Simulation summary

The reaction [CH3O]* + Mo(NtBu)2(NMe2)2 → NMe2* + [CH3O]Mo(NtBu)2(NMe2) (Mo(NtBu)2(NMe2)2 = bis(tert-butylimido)bis(dimethylamido)molybdenum) at a full inhibitor layer of trimethoxy(propyl)silane (bound by Si(nPr)(OMe)3 → SiC5H13O2* + CH3O*; 1.7 per nm²) on clean TiN(100) (1.78 nm² cell) was studied in r²SCAN+rVV10 (remark: not checked against measurements), where its reaction energy (from the separated reactants to the adsorbed products) equals 0.27 eV and its reaction energy (from the separated reactants to the separated products) equals 0.75 eV. the surface step H₂* + F* → HF* + H* over Si-terminated MoSi₂(112) (tetragonal phase) was studied in optB88-vdW//rev-vdW-DF2 (remark: not checked against measurements), where its reaction energy (each species adsorbed separately) equals 1.06 eV. Within one-shot HSE06 on r²SCAN+rVV10 orbitals and geometries, an antipolar Pbca Hf₀.₅Zr₀.₅O₂ (100) slab in vacuum (6 cation layers) (indexed on a 10.0 × 5.2 × 5.1 Å cell, Hf and Zr in alternate planes, 2×1 cell, bare) (remark: not checked against measurements) is found to have a surface energy (mean of both faces) of 1.65 J/m2, an energy relative to the bulk monoclinic (P21/c) phase of 511.0 meV per cation and an energy of the crystal that it was cut from relative to the bulk monoclinic (P21/c) phase of 54.8 meV per cation. the gas-phase reaction SiCl3(NiPr2) → SiCl3 + NiPr2 was studied in ωB97M-V//PBE0-D3(BJ) in PySCF (remark: not checked against measurements), where its bond dissociation enthalpy at 298 K equals 407.2 kJ/mol.